compound & symmetry & system & method & remark & largest shift of a host atom [Å] \\
\hline
Ge1 Zr1 & Cmcm, orthorhombic & neutral C interstitial (C$_{i}$), 24-atom host supercell & r²SCAN & - & 0.150 \\
Al4 As3 Ga1 Sb2 & I$\bar{4}$m2, tetragonal & neutral O interstitial (O$_{i}$), 30-atom host supercell & HSE & - & 0.804 \\
Mo1 Rh7 & Fm$\bar{3}$m, cubic & neutral C interstitial (C$_{i}$), 32-atom host supercell & r²SCAN & - & 0.132 \\
Ir1 La1 Sr1 & P3m1, trigonal & neutral native La interstitial (La$_{i}$), 27-atom host supercell & r²SCAN & - & 2.515 \\
In1 Se3 Y4 & I4/mmm, tetragonal & neutral H interstitial (H$_{i}$), 32-atom host supercell & r²SCAN & - & 0.179 \\
InGa7Sb8 & Pmm2 & neutral Li interstitial, 32-atom cell & GGA-PBEsol & - & 0.090 \\
Cl5 Cs3 Mn1 & I4/mcm, tetragonal & neutral native Cl interstitial (Cl$_{i}$), 36-atom host supercell & r²SCAN & - & 1.488 \\
Fr2AgF6 & Fm-3m & neutral Cu interstitial, 36-atom cell & r²SCAN & - & 0.714 \\
Al5 Co1 Fe4 & P4/mmm, tetragonal & neutral O interstitial (O$_{i}$), 40-atom host supercell & r²SCAN & doubtful & 0.449 \\
TiP2S6 & R3 & neutral S vacancy (site 1 of 2), 36-atom cell & r2SCAN+D3(BJ) & - & 0.357 \\
Zr5Sb3P & P63/mcm & neutral Sb-on-Zr antisite (17-fold site), 36-atom cell & r²SCAN & - & 0.311 \\
cubic Hf$_{3}$N$_{4}$ & - & neutral native N interstitial (N$_{i}$), 28-atom host supercell & r²SCAN & - & 0.739 \\
Ge1 Ni4 Si1 & P4mm, tetragonal & neutral Ni vacancy (V$_{Ni}$) (5-fold site), 24-atom host supercell & r²SCAN & - & 0.065 \\
Ni1 O4 Te1 & P$\bar{1}$, triclinic & neutral native O interstitial (O$_{i}$), 36-atom host supercell & r²SCAN & - & 0.824 \\
C2 Cl1 Cs1 N2 Ni1 & I4/mmm, tetragonal & neutral native Ni interstitial (Ni$_{i}$), 28-atom host supercell & r²SCAN & - & 0.593 \\
Ba1 K1 Sb1 & P31m, trigonal & neutral native Ba interstitial (Ba$_{i}$), 27-atom host supercell & r²SCAN & - & 1.969 \\
C5 Nb1 Si4 & I$\bar{4}$m2, tetragonal & neutral C vacancy (V$_{C}$) (site 2 of 3), 50-atom host supercell & r²SCAN & doubtful: the cells may differ in a second way, such as a distortion that only some of them made, so their differences needn't come from the stated change & 0.159 \\
Al3 Co2 Ni1 & P4/mmm, tetragonal & neutral N interstitial (N$_{i}$), 24-atom host supercell & r²SCAN & - & 0.398 \\
C3 Ge7 Sn2 & Cm, monoclinic & neutral Ge vacancy (V$_{Ge}$) (site 1 of 7), 48-atom host supercell & r²SCAN & - & 0.479 \\
Sc5Ir6Sn & C2/m & neutral B interstitial, 24-atom cell & r²SCAN & - & 0.302 \\
As2 In6 N1 P3 & Cm, monoclinic & neutral In vacancy (V$_{In}$) (site 1 of 6), 36-atom host supercell & r²SCAN & - & 2.399 \\
La2 Rh4 Sb3 Zr1 & P$\bar{4}$m2, tetragonal & neutral native Sb interstitial (Sb$_{i}$), 30-atom host supercell & r²SCAN & - & 2.522 \\
Cr8 Ru1 & I4/mmm, tetragonal & neutral C interstitial (C$_{i}$), 27-atom host supercell & r²SCAN & - & 0.375 \\
B2 CaPd & - & neutral O interstitial (O$_{i}$), 32-atom host supercell & r²SCAN & - & 0.480 \\
Nb6CP2 & C2/m & neutral Nb vacancy (14-fold site), 27-atom cell & r²SCAN & - & 0.078 \\
Ca3 Ir1 Sn3 & P$\bar{1}$, triclinic & neutral N interstitial (N$_{i}$), 28-atom host supercell & r²SCAN & - & 0.272 \\
Ge1 Lu2 O7 Si1 & Cm, monoclinic & neutral Cu interstitial (Cu$_{i}$), 33-atom host supercell & r²SCAN & - & 0.954 \\
C2 Ge1 Si2 Sn1 & P1, triclinic & neutral C vacancy (V$_{C}$) (site 1 of 3), 24-atom host supercell & r²SCAN & - & 0.370 \\
La1 Ru3 Ta2 & P4/mmm, tetragonal & neutral native Ru interstitial (Ru$_{i}$), 24-atom host supercell & r²SCAN & - & 0.435 \\
Pb4SSeTe2 & Pm & neutral Pb vacancy (next to 1 S), 32-atom cell & r²SCAN & - & 0.496 \\
Mo1 Ta2 V3 & R$\bar{3}$m, rhombohedral & neutral N interstitial (N$_{i}$), 24-atom host supercell & r²SCAN & - & 0.417 \\
Au1 Ir1 La3 & Cmcm, orthorhombic & neutral H interstitial (H$_{i}$), 30-atom host supercell & r²SCAN & - & 0.122 \\